Computed values

| formula | space group | method | remark | E_form [eV/atom] |
|---|---|---|---|---|
| HfW2N | P4/nmm | r2SCAN-L | - | -0.88 |
| 1T-hafnium(IV) selenide | - | HSE06+D3(BJ) | - | -1.54 |
| CoFeReGe | F-43m | WC | - | 0.19 |
| ZnHf8 | I4/mmm | PET-OMat-S (machine-learned potential) | - | 0.01 |
| CuSrF6 | R-3m | SevenNet-0 (machine-learned potential) | - | -2.16 |
| RhMn5 | P4/mmm | PBEsol | - | 0.07 |
| Zn4Ba3Ge2 | C2/m | PET-MAD-S 1.6 (machine-learned potential) | - | -0.46 |
| Bi3Sn4In4Sb | P-43m | PBEsol | - | 0.10 |
| SnFeH | Pmma | r2SCAN | doubtful | 0.46 |
| Al2Co4NbTa | P4/mmm | OFR2 | - | -0.50 |
| PbCaK2Br6 | Fm-3m | PET-OMAD-S (machine-learned potential) | - | -1.63 |
| In4Al2N3As3 | P3m1 | WC | doubtful: it includes the strain energy of another functional's geometry | -0.09 |
| NbTiZrSb | I4/mmm | SevenNet-l3i5 (machine-learned potential) | - | -0.21 |
| Ba4Ge3O10 | I4/mmm | SOGGA11 | doubtful: it includes the strain energy of another functional's geometry | -1.78 |
| Cd2Pd5Mg | I4/mmm | PBEsol | - | -0.45 |
| Bi2Ca2KCs | P4mm | HSE06 | - | -0.81 |